Calculated properties

crystal; system; method; remark; result
bare (0001) face of ruthenium; "reaction HfCpCl3 → C5H4Cl3Hf* + H* (by C-H scission; HfCpCl3 = trichloro(cyclopentadienyl)hafnium) at a full inhibitor layer of butanethiol (bound by BuSH → C4H9S* + ½ H2; 5.7 per nm²), 1.57 nm² supercell"; rev-vdW-DF2//r²SCAN+rVV10; "not checked against measurements; from a constrained structure, not a true saddle; the inhibitors move aside, over an unknown barrier"; "TS energy relative to separated reactants 5.31 eV; reaction barrier from the adsorbed state 5.75 eV; inhibitor-induced shift in transition-state energy (inhibited minus uninhibited surface, each at its best site) 7.29 eV"
amorphous Al2O3 surface bearing 7.2 OH groups per nm²; "reaction O-H* + Ru(tmm)(CO)3 → O-Ru(CO)3(tmm·H)* (Ru(tmm)(CO)3 = tricarbonyl(trimethylenemethane)ruthenium) at a full inhibitor layer of butylphosphonic acid (bound by BuPO3H2 + OH* → PC4H10O3* + H2O; 5.4 per nm²), less one molecule per cell,, 1.11 nm² supercell"; HSE06-D3(BJ)//r²SCAN+rVV10; "not checked against measurements; from a constrained structure, not a true saddle; one patch of a glass that a learned potential made; the reference layer relaxed to a lower form; the slab has a lower form"; "TS energy relative to separated reactants 6.80 eV; reaction barrier from the adsorbed state 7.37 eV; inhibitor-induced shift in transition-state energy (inhibited minus uninhibited surface, each at its best site) 6.14 eV"
amorphous SiO2 surface bearing 4.1 OH groups per nm²; "reaction O-H* + Ru(dmbd)(CO)3 → O-Ru(CO)3(dmbd·H)* (Ru(dmbd)(CO)3 = tricarbonyl(2,3-dimethylbutadiene)ruthenium) at a full inhibitor layer of butylphosphonic acid (bound by BuPO3H2 + OH* → PC4H10O3* + H2O; 3.4 per nm²), 1.45 nm² supercell"; optB88-vdW//r²SCAN+rVV10; "not checked against measurements; from a constrained structure, not a true saddle; one patch of a glass that a learned potential made; the slab has a lower form"; "TS energy relative to separated reactants 4.41 eV; reaction barrier from the adsorbed state 5.41 eV"
amorphous HfO2 with 6.7 OH per nm²; "reaction O-H* + HfCl4 → O-HfCl3* + HCl at a full inhibitor layer of butylphosphonic acid (bound by BuPO3H2 + OH* → PC4H10O3* + H2O; 3.3 per nm²), less one molecule per cell,, 1.19 nm² cell"; rev-vdW-DF2//r²SCAN+rVV10; "not checked against measurements; an unconfirmed saddle; one patch of a glass that a learned potential made"; "TS energy relative to separated reactants -1.23 eV; reaction barrier from the adsorbed state 0.28 eV; inhibitor-induced shift in transition-state energy (inhibited minus uninhibited surface, each at its best site) 0.08 eV"
bare (110) face of tungsten; "reaction Mo(MeCp)(CO)2(NO) → Mo(MeCp)(CO)(NO)* + CO* (Mo(MeCp)(CO)2(NO) = dicarbonyl(methylcyclopentadienyl)(nitrosyl)molybdenum) at a full inhibitor layer of (dimethylamino)trimethylsilane (bound by SiMe3(NMe2) → SiC5H14N* + ½ H2; 2.0 per nm²), 1.48 nm² supercell"; rev-vdW-DF2//r²SCAN+rVV10; "not checked against measurements; from a constrained structure, not a true saddle; the inhibitors move aside, over an unknown barrier; the top may be a constrained point on the way into the layer"; "TS energy relative to separated reactants 0.19 eV; inhibitor-induced shift in transition-state energy (inhibited minus uninhibited surface, each at its best site) 5.98 eV"
a-Si3N4 with an areal density of 4.3 per nm² for NH2 and 4.3 per nm² for NH; "reaction Mo(PhEt)2 → Mo(PhEt)* + PhEt (Mo(PhEt)2 = bis(ethylbenzene)molybdenum) at a full inhibitor layer of acetylacetone (enol) (bound by Hacac + NH2* → C5H7O2* + NH3; 3.4 per nm²), less one molecule per cell,, 1.16 nm² supercell"; r²SCAN+rVV10; "not checked against measurements; from a constrained structure, not a true saddle; its edge-sharing tetrahedra may be unusually reactive; one patch of a glass that a learned potential made; the slab has a lower form; the true top may be higher"; "TS energy relative to separated reactants 2.50 eV; inhibitor-induced shift in transition-state energy (inhibited minus uninhibited surface, each at its best site) 1.70 eV"
bare (110) face of molybdenum; "reaction [C5H14NSi]* + Mo(NtBu)2(NMe2)2 → NMe2* + [C5H14NSi]Mo(NtBu)2(NMe2)* (Mo(NtBu)2(NMe2)2 = bis(tert-butylimido)bis(dimethylamido)molybdenum) at a full inhibitor layer of (dimethylamino)trimethylsilane (bound by SiMe3(NMe2) → SiC5H14N* + ½ H2; 2.0 per nm²), 1.54 nm² supercell"; rev-vdW-DF2//r²SCAN+rVV10; not checked against measurements; "TS energy relative to separated reactants 0.46 eV; reaction barrier from the adsorbed state 1.53 eV; energy of the adsorbed products relative to the separated reactants -0.81 eV"
bare (111) face of copper; "reaction [CH3S]* + Ru(EtCp)2 → EtCp* + [CH3S]Ru(EtCp)* (Ru(EtCp)2 = bis(ethylcyclopentadienyl)ruthenium) at a full inhibitor layer of methanethiol (bound by MeSH → CH3S* + ½ H2; 6.1 per nm²), 1.48 nm² supercell"; rev-vdW-DF2//r²SCAN+rVV10; "not checked against measurements; a lower path may exist; from a constrained structure, not a true saddle"; "TS energy relative to separated reactants 1.40 eV; reaction barrier from the adsorbed state 2.10 eV"